a-InGaZnO (In:Ga:Zn = 2:1:3), O atom (bonded to 1 In and 2 Zn; to 1 In and 3 Zn without the defect; 3.12 Å from the defect) at an O vacancy holding one H (charge -1; as H on metal; the missing O was bonded to 3 In and 1 Zn; nearest metals In at 2.0 Å, Zn at 2.4 Å, In at 2.4 Å, In at 2.5 Å and Zn at 2.9 Å)
functional: r2SCAN meta-GGA
remark: such values missed their lab check; a learned potential made the glass; metals trap two of the electrons, and in HSE06 such forms are almost never as stable as charge +1; includes a lasting rearrangement of the glass
NQCC C_Q for ¹⁷O: -3.54 MHz
EFG asymmetry parameter η: 0.81

amorphous In-Ga mixed oxide with a molar In-to-Ga ratio of 1:5, O atom (bonded to 3 Ga at 1.84 to 2.03 Å) (the higher in coupling of 2 such), pristine, quenched model 3
functional: r2SCAN with semicore states
remark: such values missed their lab check; a learned potential made the glass
NQCC C_Q for ¹⁷O: 5.36 MHz

amorphous In-Ga oxide (In:Ga = 3:1), O atom (bonded to 4 In at 2.16 to 2.32 Å), defect-free, quenched sample 6
functional: LAK on r2SCAN geometries
remark: such values missed their lab check; a learned potential made the glass
NQCC C_Q for ¹⁷O: 2.51 MHz

a-InGaZnO (In:Ga:Zn = 10:1:1), O atom (bonded to 3 In and 1 Zn; 3.09 Å from the defect) at an O vacancy (charge +2; the missing O was bonded to 4 In; nearest metals In at 2.1 Å, In at 2.2 Å, In at 2.5 Å, In at 2.7 Å and In at 3.0 Å)
functional: HSE06 on r2SCAN geometries
remark: such values missed their lab check; a learned potential made the glass; includes a lasting rearrangement of the glass
NQCC C_Q for ¹⁷O: 1.21 MHz

a-InGaZnO (In:Ga:Zn = 5:1:6), O atom (bonded to 4 Zn; 3.14 Å from the defect) at an O vacancy (charge +2; the missing O was bonded to 2 In and 2 Zn; nearest metals In at 2.2 Å, Zn at 2.5 Å, Zn at 2.5 Å, Zn at 2.9 Å and Zn at 3.2 Å)
functional: HSE06 on r2SCAN geometries
remark: such values missed their lab check; a learned potential made the glass; includes a lasting rearrangement of the glass
NQCC C_Q for ¹⁷O: 2.05 MHz

amorphous In-Ga-Zn oxide (In:Ga:Zn = 2:3:1), O atom (bonded to 1 In, 1 Ga and 1 Zn; 3.20 Å from the defect) at an O vacancy (charge +2; the missing O was bonded to 2 Ga and 1 Zn; nearest metals Zn at 2.2 Å, In at 2.5 Å, Ga at 2.7 Å, Ga at 3.0 Å and Zn at 3.2 Å)
functional: HSE06 on r2SCAN geometries
remark: such values missed their lab check; a learned potential made the glass
NQCC C_Q for ¹⁷O: 6.27 MHz

glassy InGaZnO4, O atom (bonded to 1 In, 1 Ga and 2 Zn; 3.83 Å from the defect) at interstitial H (charge -1; as a hydroxyl; nearest metals Ga at 2.6 Å, Ga at 2.7 Å, In at 2.9 Å, Ga at 3.0 Å and Ga at 3.4 Å)
functional: HSE06 on r2SCAN geometries
remark: such values missed their lab check; a learned potential made the glass; metals trap two of the electrons, and in HSE06 such forms are almost never as stable as charge +1; includes a lasting rearrangement of the glass
NQCC C_Q for ¹⁷O: 3.93 MHz

amorphous In-Ga-Zn oxide (In:Ga:Zn = 4:1:1), O atom (bonded to 2 In and 1 Ga; 3.38 Å from the defect) at an O vacancy (charge +2; the missing O was bonded to 2 In and 1 Zn; nearest metals Zn at 1.9 Å, In at 1.9 Å, In at 2.3 Å, In at 3.1 Å and In at 3.2 Å)
functional: r2SCAN meta-GGA
remark: such values missed their lab check; a learned potential made the glass
NQCC C_Q for ¹⁷O: 5.39 MHz
EFG asymmetry parameter η: 0.57

amorphous Ga-Zn mixed oxide with a molar Ga-to-Zn ratio of 1:2, O atom (bonded to 4 Zn; 3.14 Å from the defect) at an O vacancy (charge +2; the missing O was bonded to 1 Ga and 3 Zn; nearest metals Ga at 2.1 Å, Zn at 2.4 Å, Zn at 2.4 Å, Zn at 2.6 Å and Zn at 3.3 Å)
functional: HSE06 on r2SCAN geometries
remark: such values missed their lab check; a learned potential made the glass; includes a lasting rearrangement of the glass; the sign means little, as η is near 1
NQCC C_Q for ¹⁷O: 1.76 MHz

amorphous Ga-Zn mixed oxide with a molar Ga-to-Zn ratio of 2:1, O atom (bonded to 3 Ga at 1.83 to 1.95 Å), pristine, quenched model 6
functional: LAK on r2SCAN geometries
remark: such values missed their lab check; a learned potential made the glass
NQCC C_Q for ¹⁷O: 5.40 MHz

amorphous In-Zn mixed oxide with a molar In-to-Zn ratio of 5:1, O atom (bonded to 2 In and 1 Zn at 1.99 to 2.09 Å), pristine, quenched model 3
functional: r2SCAN with semicore states
remark: such values missed their lab check; a learned potential made the glass
NQCC C_Q for ¹⁷O: 3.58 MHz

amorphous In-Ga oxide (In:Ga = 1:1), O atom (bonded to 2 In and 1 Ga; 3.23 Å from the defect) at an O vacancy (charge +2; the missing O was bonded to 3 Ga; nearest metals Ga at 2.2 Å, Ga at 2.2 Å, Ga at 2.8 Å, Ga at 2.9 Å and Ga at 3.5 Å)
functional: LAK on r2SCAN geometries
remark: such values missed their lab check; a learned potential made the glass
NQCC C_Q for ¹⁷O: 5.69 MHz

amorphous In-Ga mixed oxide with a molar In-to-Ga ratio of 2:1, O atom (bonded to 2 In and 1 Ga; 2.68 Å from the defect) at an O vacancy holding two H (charge 0; as two H on metals; the missing O was bonded to 4 In; nearest metals In at 2.2 Å, In at 2.2 Å, In at 2.3 Å, In at 2.4 Å and Ga at 3.7 Å)
functional: r2SCAN meta-GGA
remark: such values missed their lab check; a learned potential made the glass
NQCC C_Q for ¹⁷O: 5.65 MHz
EFG asymmetry parameter η: 0.66

amorphous Ga-Zn mixed oxide with a molar Ga-to-Zn ratio of 5:1, O atom (bonded to 3 Ga; 3.58 Å from the defect) at interstitial H (charge +1; as a hydroxyl; nearest metals Ga at 2.5 Å, Ga at 2.6 Å, Ga at 3.1 Å, Ga at 3.4 Å and Ga at 3.5 Å)
functional: HSE06 on r2SCAN geometries
remark: such values missed their lab check; a learned potential made the glass
NQCC C_Q for ¹⁷O: 3.75 MHz

amorphous In-Zn mixed oxide with a molar In-to-Zn ratio of 2:1, O atom (bonded to 3 In and 1 Zn; 2.66 Å from the defect) at an O vacancy (charge 0; the missing O was bonded to 4 In; nearest metals In at 1.7 Å, In at 2.4 Å, In at 2.5 Å, In at 2.8 Å and Zn at 3.7 Å)
functional: r2SCAN meta-GGA
remark: such values missed their lab check; a learned potential made the glass; includes a lasting rearrangement of the glass
NQCC C_Q for ¹⁷O: -2.35 MHz
EFG asymmetry parameter η: 0.60

amorphous Ga-Zn mixed oxide with a molar Ga-to-Zn ratio of 1:1, O atom (bonded to 2 Ga and 1 Zn; 2.68 Å from the defect) at interstitial H (charge -1; as a hydroxyl; nearest metals Zn at 2.4 Å, Ga at 2.4 Å, Zn at 2.4 Å, Zn at 2.6 Å and Ga at 3.2 Å)
functional: r2SCAN meta-GGA
remark: such values missed their lab check; a learned potential made the glass; metals trap two of the electrons; includes a lasting rearrangement of the glass
NQCC C_Q for ¹⁷O: 5.07 MHz
EFG asymmetry parameter η: 0.39

a-InGaZnO (In:Ga:Zn = 3:2:1), O atom (bonded to 4 In; 3.76 Å from the defect) at an O vacancy with two H 2.1 and 4.1 Å away (charge +2; as one H on metal and a hydroxyl; the missing O was bonded to 1 In and 2 Ga; the metals nearest to the vacant site are Ga at 2.4 Å, In at 2.5 Å, Ga at 2.6 Å, In at 3.2 Å and In at 3.3 Å)
functional: LAK on r2SCAN geometries
remark: such values missed their lab check; a learned potential made the glass
NQCC C_Q for ¹⁷O: 3.04 MHz

a-InGaZnO (In:Ga:Zn = 1:4:1), O atom (bonded to 2 In and 2 Zn at 2.01 to 2.20 Å), pristine, quenched model 8
functional: r2SCAN with semicore states
remark: such values missed their lab check; a learned potential made the glass
NQCC C_Q for ¹⁷O: 2.07 MHz

amorphous Ga-Zn mixed oxide with a molar Ga-to-Zn ratio of 1:5, O atom (bonded to 1 Ga and 2 Zn; 3.07 Å from the defect) at an O vacancy (charge +2; the missing O was bonded to 4 Zn; nearest metals Zn at 2.1 Å, Zn at 2.4 Å, Zn at 2.6 Å, Zn at 3.0 Å and Ga at 3.2 Å)
functional: LAK on r2SCAN geometries
remark: such values missed their lab check; a learned potential made the glass; includes a lasting rearrangement of the glass
NQCC C_Q for ¹⁷O: 2.44 MHz

amorphous In-Zn mixed oxide with a molar In-to-Zn ratio of 1:1, O atom (bonded to 1 In and 3 Zn at 2.04 to 2.14 Å), pristine, quenched model 6
functional: r2SCAN with semicore states
remark: such values missed their lab check; a learned potential made the glass
NQCC C_Q for ¹⁷O: -2.52 MHz

amorphous In-Ga mixed oxide with a molar In-to-Ga ratio of 1:2, O atom (bonded to 3 Ga; to 4 Ga without the defect; 1.59 Å from the defect) at an O vacancy (charge 0; the missing O was bonded to 1 In and 2 Ga; nearest metals Ga at 1.7 Å, In at 1.8 Å, Ga at 2.4 Å, Ga at 3.4 Å and Ga at 3.4 Å)
functional: LAK on r2SCAN geometries
remark: such values missed their lab check; a learned potential made the glass; it may ionize in a larger cell
NQCC C_Q for ¹⁷O: 5.21 MHz

amorphous In-Zn mixed oxide with a molar In-to-Zn ratio of 1:2, O atom (bonded to 1 In and 3 Zn at 1.93 to 2.14 Å), pristine, quenched model 6
functional: LAK on r2SCAN geometries
remark: such values missed their lab check; a learned potential made the glass
NQCC C_Q for ¹⁷O: 2.16 MHz

glassy Ga2O3, O atom (bonded to 3 Ga; 2.84 Å from the defect) at an O vacancy with one H 2.4 Å away (charge -1; as H on metal; the missing O was bonded to 4 Ga; the metals nearest to the vacant site are Ga at 1.2 Å, Ga at 1.5 Å, Ga at 3.2 Å, Ga at 3.4 Å and Ga at 3.4 Å)
functional: r2SCAN meta-GGA
remark: such values missed their lab check; a learned potential made the glass; metals trap two of the electrons
NQCC C_Q for ¹⁷O: 5.68 MHz
EFG asymmetry parameter η: 0.30

a-InGaZnO (In:Ga:Zn = 1:2:1), O atom (bonded to 2 In and 1 Ga at 1.84 to 2.32 Å), pristine, quenched model 6
functional: r2SCAN with semicore states
remark: such values missed their lab check; a learned potential made the glass
NQCC C_Q for ¹⁷O: 5.18 MHz